Simulation summary

## trigonal Au1 Mg3 [P-3c1], geometry optimized at the r²SCAN level
PBEsol + Boltzmann transport with a constant relaxation time results
remark: the same calculation in r2SCAN missed its lab check on Hall coefficients for a constant mean free path; a component's sign depends on the scattering that is assumed
low-field Hall coefficient R_0 for H ∥ a at T = 295 K: 1.40 ×10⁻¹⁰ m³/C
normal Hall coefficient at 295 K in a weak magnetic field parallel to c (negative for n-type conduction): 0.260 ×10⁻¹⁰ m³/C
ordinary R_H at 295 K (low-field limit, directional average, negative if electron-like): 1.02 ×10⁻¹⁰ m³/C

## hexagonal close-packed Zr
r²SCAN + Boltzmann transport with electron-phonon scattering results
remark: this method missed its lab check on Hall coefficients for a constant mean free path
low-field Hall coefficient R_0 for H ∥ a at T = 295 K: -1.58 ×10⁻¹⁰ m³/C
normal Hall coefficient at 295 K in a weak magnetic field parallel to c (negative for n-type conduction): 2.87 ×10⁻¹⁰ m³/C
ordinary R_H at 295 K (low-field limit, directional average, negative if electron-like): -0.095 ×10⁻¹⁰ m³/C